Computed values

| compound | case | functional | remark | log10 of the equilibrium fractional coverage by the intact molecule, ignoring reactions (250 °C) |
|---|---|---|---|---|
| clean copper (111) surface | bis(diethylamino)silane adsorbed, 1.48 nm² cell, gas at 10 Pa | transition-state theory on rev-vdW-DF2//r2SCAN+rVV10 | this method missed its lab check on desorption | -4.5 |
| amorphous HfO<sub>2</sub> with 6.7 OH/nm² | tricarbonyl(trimethylenemethane)ruthenium adsorbed on a full inhibitor layer of bis(dimethylamino)dimethylsilane (bound by SiMe2(NMe2)2 + H* → SiC4H12N* + C2H7N; 1.7 per nm²), less one molecule per cell,, 1.19 nm² cell, gas at 10 Pa | transition-state theory on rev-vdW-DF2//r2SCAN+rVV10 | not checked against measurements; one patch of a glass that a learned potential made; with estimated vibrations | -5.9 |
| a-Si<sub>3</sub>N<sub>4</sub> surface bearing 4.3 NH<sub>2</sub> groups and 4.3 NH groups per nm² | tricarbonyl(trimethylenemethane)ruthenium adsorbed on a full inhibitor layer of acetic acid (bound by AcOH + NH2* → C2H3O2* + NH3; 4.3 per nm²), 1.16 nm² cell, gas at 10 Pa | transition-state theory on optB88-vdW//r2SCAN+rVV10 | not checked against measurements; one patch of a glass that a learned potential made; the slab has a lower form; with estimated vibrations | -6.5 |
| amorphous SiO<sub>2</sub> with 4.1 OH/nm² | Mo(C6H6)2 adsorbed on a full inhibitor layer of (dimethylamino)trimethylsilane (bound by SiMe3(NMe2) + H* → SiC3H9* + C2H7N; 2.8 per nm²), 1.45 nm² cell, gas at 10 Pa | transition-state theory on HSE06-D3(BJ)//r2SCAN+rVV10 | not checked against measurements; a structure isn't fully relaxed; one patch of a glass that a learned potential made; the slab has a lower form; with estimated vibrations | -7.1 |
| Cu2O(100) with 5.6 bridging OH per nm² (a model of copper's native oxide) | tetrakis(dimethylamido)zirconium adsorbed, 1.43 nm² cell, gas at 10 Pa | transition-state theory on r2SCAN+rVV10 | not checked against measurements; includes a rearrangement of the surface | -2.8 |
| amorphous Al2O3 with 7.2 OH per nm² | ethanol adsorbed, 1.11 nm² cell, gas at 10 Pa | transition-state theory on ωB97M-V//r2SCAN+rVV10 | not checked against measurements; one patch of a glass that a learned potential made; the slab has a lower form | -2.4 |
| clean ruthenium (0001) surface | bis(2,4-dimethylpentadienyl)ruthenium adsorbed on a full inhibitor layer of acetylacetone (enol) (bound by Hacac → C5H7O2* + ½ H2; 2.5 per nm²), 1.57 nm² cell, gas at 10 Pa | transition-state theory on r2SCAN+rVV10 | not checked against measurements; with estimated vibrations | -7.7 |
| bare W(110) | tricarbonyl(cycloheptatriene)molybdenum adsorbed on a full inhibitor layer of acetylacetone (enol) (bound by Hacac → C5H7O2* + ½ H2; 2.7 per nm²), 1.48 nm² cell, gas at 10 Pa | transition-state theory on rev-vdW-DF2//r2SCAN+rVV10 | not checked against measurements; with estimated vibrations | -9.7 |